DFT results

clean (111) surface of iridium, Cl atom (bonded to Si) of intact adsorbed SiCl2, adsorption density 0.98 nm⁻² / r2SCAN ΔSCF on r2SCAN+rVV10 geometries (remark: not checked against measurements; at best metastable, as a reacted form is lower) / core-level Cl 2p3/2 binding-energy shift (relative to Cl bonded to Si in gaseous SiCl2, after adding the adsorbate-free surface's work function) -1.69 eV / initial-state part of the Cl 2p3/2 shift (relative to Cl bonded to Si in gaseous SiCl2, after adding the adsorbate-free surface's work function) 0.44 eV / final-state (screening) part of the Cl 2p3/2 shift (relative to Cl bonded to Si in gaseous SiCl2, after adding the adsorbate-free surface's work function) -2.13 eV
amorphous HfO2 with 6.7 OH per nm², Cl atom (bonded to Ge; accepting an H bond from O; one of 3 alike) of intact adsorbed GeCl4, coverage 0.84 per nm² / PBEsol ΔSCF on r2SCAN+rVV10 geometries (remark: not checked against measurements; one small patch, and a learned potential made the glass; at best metastable, as a reacted form is lower) / core-level Cl 2p3/2 binding-energy shift (relative to Cl bonded to Ge in gaseous GeCl4) -3.49 eV
hydroxylated α-quartz SiO2(0001) (9.7 geminal OH/nm²), Cl atom (bonded to Ta; Cl-Ta 2.26 Å) of intact adsorbed TaCl5, adsorption density 0.70 nm⁻² / r2SCAN ΔSCF on r2SCAN+rVV10 geometries (remark: not checked against measurements) / core-level Cl 2p3/2 binding-energy shift (relative to Cl bonded to Ta in gaseous TaCl5, a mean over 5 such atoms) -0.68 eV / initial-state part of the Cl 2p3/2 shift (relative to Cl bonded to Ta in gaseous TaCl5, a mean over 5 such atoms) 0.02 eV / final-state (screening) part of the Cl 2p3/2 shift (relative to Cl bonded to Ta in gaseous TaCl5, a mean over 5 such atoms) -0.70 eV
fluorinated wurtzite-phase ZnO(10-10) carrying 11.9 F/nm², Cl atom (bonded to Hf, and to Zn of the surface) of intact adsorbed HfCl4, adsorption density 0.75 nm⁻² / HSE06 ΔSCF on r2SCAN+rVV10 geometries (remark: not checked against measurements; the surface is metastable, as it has a lower form; at best metastable, as a reacted form is lower; a bond of the surface opens) / core-level Cl 2p3/2 binding-energy shift (relative to Cl bonded to Hf in gaseous HfCl4) -0.18 eV
clean (100) surface of copper, Cl atom (in Cl5Si2; bonded to Si, and to Cu of the surface; Cl-Si 2.17 Å, Cl-surface Cu 2.55 Å) of reacted Si2Cl6 (split into Cl5Si2 (on Cu) and Cl (on Cu)), adsorption density 0.99 nm⁻² / r2SCAN ΔSCF on r2SCAN+rVV10 geometries (remark: not checked against measurements; other products may be lower) / core-level Cl 2p3/2 binding-energy shift (relative to Cl bonded to Si in gaseous Si2Cl6, after adding the adsorbate-free surface's work function) -2.70 eV / initial-state part of the Cl 2p3/2 shift (relative to Cl bonded to Si in gaseous Si2Cl6, after adding the adsorbate-free surface's work function) -0.07 eV / final-state (screening) part of the Cl 2p3/2 shift (relative to Cl bonded to Si in gaseous Si2Cl6, after adding the adsorbate-free surface's work function) -2.63 eV
Ge(100)-(2×1) with every dimer capped by one OH and one H, the OH groups aligned on one side of the row, Cl atom (in BCl2; bonded to B; one of 2 alike) of reacted BCl3 (split into BCl2HO (with OH from the slab, with no bond to the surface) and Cl (on Ge)), adsorption density 0.78 nm⁻² / HSE06 ΔSCF on r2SCAN+rVV10 geometries (remark: not checked against measurements; other products may be lower) / core-level Cl 2p3/2 binding-energy shift (relative to Cl bonded to B in gaseous BCl3) -2.30 eV